rev-vdW-DF2 predicts that Ti(N(CH3)2)2Cl2 adsorbed on Si-terminated C54-TiSi2(111) precovered with 8.8 Cl per nm² (surface cell area 1.36 nm²) (remark: this method missed its lab check on clean surfaces; the surface itself rearranges; the layer rearranges into a lower form than its reference; the search may have missed a lower arrangement of the layer; may include a further rebuilding of the surface) has an adsorption energy, with more negative values meaning stronger binding of -0.55 eV. LAK on r²SCAN geometries gives an O atom (bonded to 2 Ga and 2 Zn at 1.83 to 2.33 Å) in a-Ga-Zn-O (cation ratio Ga:Zn = 1:1) (sample 6, generated by quenching, no defect introduced) (remark: such values missed their lab check; a learned potential made the glass; the sign means little, as η is near 1) a NQCC C_Q for ¹⁷O of -2.74 MHz. r²SCAN gives polar orthorhombic (Pca21) Hf0.5Zr0.5O2 with Y on 6.25% of the cation sites and H on 3.12% of the anion sites (stress-free, one quasi-random Hf15Zr15Y2O62H2 cell, uniform polarization reversal through the tetragonal structure) (remark: not checked against measurements) a polarisation switching barrier of 56.1 meV per formula unit, a ΔE between final and initial polarization states, E_final − E_initial, with dopants kept on their original sites of 19.0 meV per formula unit and a half the switched polarization along c of 47.9 μC/cm². GGA-PBEsol predicts that the band of the antisymmetric deformation of CH3 bonded to Si (mixed with the umbrella of CH3 bonded to N; 6 modes per cell) at the reacting site after the step SiMe3(NMe2) → SiMe3* + NMe2* on bare Ge(100), with buckled dimers (p(2×2)) (1.3 nm² cell) (remark: the product may have lower forms) has a harmonic vibrational frequency (intensity-weighted average) of 1370 1/cm. harmonic transition-state theory on optB88-vdW//rev-vdW-DF2 predicts that acac(ads) + H₂O(ads) → Hacac(ads) + OH(ads) on Rh(100) (Hacac: acetylacetone (enol), acac: acetylacetonate) (remark: the same calculation in rev-vdW-DF2 missed its lab check on barriers) has a base-10 logarithm of the per-site forward rate constant in s⁻¹ at 200 °C and unit coverages of 10.2, a base-10 logarithm of the per-site forward rate constant in s⁻¹ at 300 °C and unit coverages of 10.2, a base-10 logarithm of the per-site forward rate constant in s⁻¹ at 400 °C and unit coverages of 10.2 and a log10 of the reverse rate coefficient in s⁻¹ per surface site at 300 °C, for unit coverages of the reacting species of 9.5. r²SCAN with half a core hole predicts that an O atom (of a hydroxyl; neighbours Ga at 1.87 Å (which has 5 O), Ga at 1.98 Å (5 O); H at 0.980 Å; 0.98 Å from the defect) at interstitial H (charge +1; as a hydroxyl; nearest metals Ga at 2.4 Å, Zn at 2.5 Å, Ga at 2.6 Å, Ga at 3.0 Å and Ga at 3.1 Å) in amorphous Ga-Zn oxide (Ga:Zn = 2:1) (1 eV broadening, energy scale calibrated to ZnO's measured peak) (remark: such values missed their lab check; a learned potential made the glass) has an E_onset (O K-edge, σ = 0.25 Mb) of 534.19 eV, a centre of gravity of the oxygen K-edge X-ray absorption spectrum over 528–548 eV of 540.87 eV, an energy of the 1st of 3 peaks in the oxygen K-edge X-ray absorption spectrum of 536.0 eV, an O K-edge NEXAFS peak energy (2nd peak out of 3) of 541.0 eV and an O K-edge XAS peak energy E_peak (3rd of 3) of 545.3 eV. RPBE//rev-vdW-DF2 gives the overall reaction 5 Ti[CH₃CH(CH₃)O]4(g) + 6 Si₂Cl₆(g) → Ti₅Si₃(s) + 9 SiCl₄(g) + 20 CH₃C(CH₃)O(g) + 10 H₂(g) (remark: this method missed its lab check, putting depositions too far uphill) an electronic energy of reaction of 23.06 eV, a Gibbs free energy of reaction at 200 °C and 1 bar partial pressure of each gas of -0.82 eV, a Gibbs free energy of reaction at 300 °C and 1 bar partial pressure of each gas of -5.02 eV and a Gibbs free energy of reaction at 400 °C and 1 bar partial pressure of each gas of -9.20 eV. ωB97M-V/SMD//B3LYP-D4 gives Si-C scission of Si(OH)₃-C₂H₅ by HF₂⁻ in water, modelling a low-k film before or after plasma exposure (3 additional explicit water molecules, 1 M etchant, associative mechanism) (remark: this method missed its lab check; the change with temperature is unreliable) a largest free energy barrier at 80 °C measured from the reactants or any preceding minimum of 166.4 kJ/mol and a base-10 logarithm of the per-bond Eyring rate in s⁻¹ at 80 °C and an etchant concentration of 1 mol L⁻¹ of -11.7. rev-vdW-DF2 gives an ordered monolayer of the carboxylic acid C11H5F17O2 (R-COOH → RCOO* + ½ H2, R = 1H,1H,2H,2H-perfluorodecyl) on adsorbate-free Cu(110) surface (molecular coverage 2.79 nm⁻², 1 per periodic cell) (remark: not checked against measurements; a thicker slab binds a little more weakly) a grafting energy per molecule from the vapour onto the ungrafted surface (favourable when negative) of -1.71 eV and a monolayer formation energy per unit area from the uncoated surface and the gas (negative if favourable) of -4.8 eV/nm². DD-RSH-CAM gives Cu at the Al position (Cu_Al) in Al₃InAs₄ (#215) (alloy with ordered site occupancies) (remark: this method missed its lab check on levels) a full width at half maximum of the emission band at room temperature for electron capture at charge -1 of 0.21 eV. r²SCAN gives TiO₂ (#141) (anatase, pulled along [110] with all other stresses relaxed to zero) (remark: past the first instability in r2SCAN) an energy relative to the unstrained structure at 7.5% tensile strain of 35.6 meV per atom, an energy relative to the unstrained structure at 10% tensile strain of 62.4 meV per atom, an energy relative to the unstrained structure at 12.5% tensile strain of 96.0 meV per atom, an energy relative to the unstrained structure at 15% tensile strain of 136.0 meV per atom, an energy relative to the unstrained structure at 17.5% tensile strain of 181.7 meV per atom and an energy relative to the unstrained structure at 20% tensile strain of 232.4 meV per atom. PBEsol on r²SCAN geometries predicts that Ga solute in CoSi₂ (#225) (chemical potentials bounded by the elemental phases or spontaneous vacancy formation, competing compounds not considered) (remark: not checked against measurements; a lower, disordered structure isn't counted; this route is in doubt) has an equilibrium E_a for interstitial diffusion from the ground-state site, Co-rich of 4.50 eV and an equilibrium E_a for interstitial diffusion from the ground-state site, Si-rich of 3.87 eV. GGA-PBEsol predicts that a 3-atom manganese nucleus on clean WC(0001) (W-terminated) (putative global minimum, unreacted with the surface) (remark: the same calculation in r2SCAN+rVV10 missed its lab check) has an energy per atom to break the cluster up completely into isolated adatoms on the surface of 0.34 eV, an energy to remove one atom from the cluster as an isolated adatom of 0.80 eV and a per-atom atomisation energy of the adsorbed cluster into gas-phase atoms, leaving the clean slab of 3.83 eV. r²SCAN predicts that W on Hf's site next to interstitial H in HfZrO4 (Pc) (net spin 1 μB at charge -2 and 0 μB at charge -3, in a metastable form at charge -3) (remark: such energies were too low in their lab check) has a vertical photoionisation energy for electron release from charge state -3 of 0.68 eV. DD-r²SCAN predicts that Rh on Mg's site in MgO (Fm-3m) (net spin 1 μB at charge 0 and 2 μB at charge -1) (remark: the carrier changes its orbital on the way; such barriers missed their lab check, and real ones can be far lower) has a classical barrier for electron capture at charge state 0 (configuration-coordinate diagram) of 0.34 eV, a Marcus activation energy for electron capture by the defect in charge state 0 of 0.40 eV and a Marcus barrier height for hole trapping at the defect with charge -1 of 1.94 eV. r²SCAN ΔSCF on r²SCAN+rVV10 geometries gives a surface Ga atom (bonded to 3 As, and to O of the adsorbate; 0.4 Å below the adsorbate-free surface's top heavy atom) beside intact adsorbed hexafluoroacetylacetone (enol) on bare GaAs(110) (coverage 0.74 per nm²) (remark: its lab check passed, but had no case like this; its calibration, in a metal, may not carry over) a Ga 2p3/2 BE (vs. E_vac of the adsorbate-free surface, one-point calibration to experiment) of 1121.84 eV.